{"compound": "OH-terminated α-Al₂O₃(0001) with a bridging OH density of 15.3 nm⁻²", "system": "ordered monolayer of the aminosilane C12H29NSi (O-H* + R-SiMe2(NMe2) → O-SiMe2R* + HNMe2, R = octyl), grafting density 2.04 molecules/nm², 2 per simulation cell", "method": "r²SCAN+rVV10 on rev-vdW-DF2 geometries", "remark": "not checked against measurements", "ΔE_rxn per molecule (vs uncoated surface + gas, negative if favourable) [eV]": -0.82}
{"compound": "H-terminated Si(100)-(2×1) (one H per dimer atom)", "system": "ordered monolayer of the alkene C6H12 (Si-H* + R-CH=CH2 → Si-CH2CH2R*, R = butyl), grafting density 3.38 molecules/nm², 2 per simulation cell", "method": "optB88-vdW on rev-vdW-DF2 geometries", "remark": "not checked against measurements", "ΔE_rxn per molecule (vs uncoated surface + gas, negative if favourable) [eV]": -1.84}
{"compound": "bare Cu(111) surface", "system": "ordered monolayer of the sulfonic acid C10H5F17O3S (R-SO3H → RSO3* + ½ H2, R = 1H,1H,2H,2H-perfluorodecyl), grafting density 2.6 molecules/nm², 1 per simulation cell", "method": "optB88-vdW on rev-vdW-DF2 geometries", "remark": "not checked against measurements", "ΔE_rxn per molecule (vs uncoated surface + gas, negative if favourable) [eV]": -2.04}
{"compound": "bare Au(111) surface", "system": "ordered monolayer of the phosphonic acid C8H19O3P (R-PO(OH)2 → RPO3* + H2, R = octyl), grafting density 3.43 molecules/nm², 1 per simulation cell", "method": "r²SCAN+rVV10 on rev-vdW-DF2 geometries", "remark": "not checked against measurements; without the herringbone reconstruction", "ΔE_rxn per molecule (vs uncoated surface + gas, negative if favourable) [eV]": 0.60, "Φ_bare [eV]": 5.28}
{"compound": "bare W(110) surface", "system": "ordered monolayer of the phosphonic acid C6H7O3P (R-PO(OH)2 → RPO3* + H2, R = phenyl), grafting density 4.72 molecules/nm², 2 per simulation cell", "method": "optB88-vdW on rev-vdW-DF2 geometries", "remark": "not checked against measurements", "ΔE_rxn per molecule (vs uncoated surface + gas, negative if favourable) [eV]": -4.01}
{"compound": "H-terminated Ge(100)-(2×1) (one H per dimer atom)", "system": "ordered monolayer of the alkyne C20H38 (Ge-H* + R-C≡CH → Ge-CH=CHR*, R = octadecyl), grafting density 3.13 molecules/nm², 1 per simulation cell", "method": "BEEF-vdW on rev-vdW-DF2 geometries", "remark": "not checked against measurements", "ΔE_rxn per molecule (vs uncoated surface + gas, negative if favourable) [eV]": -2.83}
{"compound": "bare Ru(0001)", "system": "ordered monolayer of the phosphonic acid C4H11O3P (R-PO(OH)2 → RPO3H* + ½ H2, R = butyl), 3.97 molecules per nm², 1 per cell", "method": "r²SCAN+rVV10 on rev-vdW-DF2 geometries", "remark": "not checked against measurements", "ΔE_rxn per molecule (vs uncoated surface + gas, negative if favourable) [eV]": -2.61, "Φ_bare [eV]": 5.17}
{"compound": "α-cristobalite SiO2(101) with 4.9 single silanols per nm²", "system": "ordered monolayer of the aminosilane C14H16F17NSi (O-H* + R-SiMe2(NMe2) → O-SiMe2R* + HNMe2, R = 1H,1H,2H,2H-perfluorodecyl), 2.45 molecules per nm², 2 per cell", "method": "r²SCAN+rVV10 on rev-vdW-DF2 geometries", "remark": "not checked against measurements", "ΔE_rxn per molecule (vs uncoated surface + gas, negative if favourable) [eV]": -1.60}
{"compound": "clean monoclinic HfO₂(001)", "system": "ordered monolayer of the sulfonic acid C4H10O3S (R-SO3H → RSO3* + H*, R = butyl, H* on a surface anion), grafting density 3.79 molecules/nm², 1 per simulation cell", "method": "rev-vdW-DF2", "remark": "not checked against measurements", "ΔE_rxn per molecule (vs uncoated surface + gas, negative if favourable) [eV]": -3.09, "reaction energy per unit area relative to the uncoated surface and gas-phase molecules (negative = favorable) [eV/nm²]": -11.7}
{"compound": "bare wurtzite ZnO(10-10)", "system": "ordered monolayer of the thiol C8H18S (R-SH → RS* + H*, R = octyl, H* on a surface anion), 3.98 molecules per nm², 2 per cell", "method": "BEEF-vdW on rev-vdW-DF2 geometries", "remark": "not checked against measurements", "ΔE_rxn per molecule (vs uncoated surface + gas, negative if favourable) [eV]": -2.08}
{"compound": "bare Mo(110) surface", "system": "ordered monolayer of the alkyne C6H10 (R-C≡CH → RCC* + ½ H2, R = butyl), grafting density 3.58 molecules/nm², 1 per simulation cell", "method": "r²SCAN+rVV10 on rev-vdW-DF2 geometries", "remark": "not checked against measurements", "ΔE_rxn per molecule (vs uncoated surface + gas, negative if favourable) [eV]": -4.01, "Φ_bare [eV]": 4.76}
{"compound": "β-Si₃N₄(0001) surface with 6.0 OH/nm² and 6.0 NH/nm²", "system": "ordered monolayer of the aminosilane C14H16F17NSi (O-H* + R-SiMe2(NMe2) → O-SiMe2R* + HNMe2, R = 1H,1H,2H,2H-perfluorodecyl), grafting density 2 molecules/nm², 1 per simulation cell", "method": "r²SCAN+rVV10 on rev-vdW-DF2 geometries", "remark": "not checked against measurements", "ΔE_rxn per molecule (vs uncoated surface + gas, negative if favourable) [eV]": -1.52}
{"compound": "pristine (101) face of TiO₂ in the anatase structure", "system": "ordered monolayer of the amine C6H7N (R-NH2 → RNH2*, R = phenyl), grafting density 3.45 molecules/nm², 2 per simulation cell", "method": "optB88-vdW on rev-vdW-DF2 geometries", "remark": "not checked against measurements", "ΔE_rxn per molecule (vs uncoated surface + gas, negative if favourable) [eV]": -1.58}
{"compound": "bare TiN(100)", "system": "ordered monolayer of the amine C8H19N (R-NH2 → RNH2*, R = octyl), 3.2 molecules per nm², 2 per cell", "method": "BEEF-vdW on rev-vdW-DF2 geometries", "remark": "not checked against measurements", "ΔE_rxn per molecule (vs uncoated surface + gas, negative if favourable) [eV]": -1.10, "Φ_bare [eV]": 3.15}
{"compound": "bare AlN(10-10)", "system": "ordered monolayer of the thiol C8H18S (R-SH → RS* + H*, R = octyl, H* on a surface anion), 3.24 molecules per nm², 1 per cell", "method": "rev-vdW-DF2", "remark": "not checked against measurements", "ΔE_rxn per molecule (vs uncoated surface + gas, negative if favourable) [eV]": -3.64, "reaction energy per unit area relative to the uncoated surface and gas-phase molecules (negative = favorable) [eV/nm²]": -11.8}
{"compound": "clean monoclinic ZrO₂(1̄11)", "system": "ordered monolayer of the thiol C2H6S (R-SH → RS* + H*, R = ethyl, H* on a surface anion), grafting density 2.25 molecules/nm², 1 per simulation cell", "method": "optB88-vdW on rev-vdW-DF2 geometries", "remark": "not checked against measurements", "ΔE_rxn per molecule (vs uncoated surface + gas, negative if favourable) [eV]": -1.61}
{"compound": "clean Cu₂O(111) surface", "system": "ordered monolayer of the amine C10H6F17N (R-NH2 → RNH2*, R = 1H,1H,2H,2H-perfluorodecyl), grafting density 1.61 molecules/nm², 1 per simulation cell", "method": "rev-vdW-DF2", "remark": "not checked against measurements; a non-stoichiometric surface may be more stable; includes a rearrangement of the surface; the reference surface relaxed to a lower form", "ΔE_rxn per molecule (vs uncoated surface + gas, negative if favourable) [eV]": -2.39, "reaction energy per unit area relative to the uncoated surface and gas-phase molecules (negative = favorable) [eV/nm²]": -3.9}
{"compound": "clean monoclinic WO₃(001)", "system": "ordered monolayer of the phosphonic acid C8H19O3P (R-PO(OH)2 → RPO3H* + H*, R = octyl, H* on a surface anion), grafting density 1.84 molecules/nm², 1 per simulation cell", "method": "optB88-vdW on rev-vdW-DF2 geometries", "remark": "not checked against measurements; protons moved, so the layer isn't quite the equation's product", "ΔE_rxn per molecule (vs uncoated surface + gas, negative if favourable) [eV]": -2.91}
{"compound": "bare Ta(110) surface", "system": "ordered monolayer of the phosphonic acid C6H7O3P (R-PO(OH)2 → RPO3H* + ½ H2, R = phenyl), grafting density 4.35 molecules/nm², 2 per simulation cell", "method": "BEEF-vdW on rev-vdW-DF2 geometries", "remark": "not checked against measurements", "ΔE_rxn per molecule (vs uncoated surface + gas, negative if favourable) [eV]": -2.86, "Φ_bare [eV]": 5.00}
{"compound": "bare Co(0001) surface", "system": "ordered monolayer of the phosphonic acid C8H19O3P (R-PO(OH)2 → RPO3* + H2, R = octyl), grafting density 3.17 molecules/nm², 1 per simulation cell", "method": "optB88-vdW on rev-vdW-DF2 geometries", "remark": "not checked against measurements", "ΔE_rxn per molecule (vs uncoated surface + gas, negative if favourable) [eV]": -2.07}
{"compound": "bare Ag(111) surface", "system": "ordered monolayer of the phosphonic acid C8H19O3P (R-PO(OH)2 → RPO3H* + ½ H2, R = octyl), grafting density 3.47 molecules/nm², 1 per simulation cell", "method": "rev-vdW-DF2", "remark": "not checked against measurements", "ΔE_rxn per molecule (vs uncoated surface + gas, negative if favourable) [eV]": -1.65, "reaction energy per unit area relative to the uncoated surface and gas-phase molecules (negative = favorable) [eV/nm²]": -5.7, "Φ_bare [eV]": 4.81}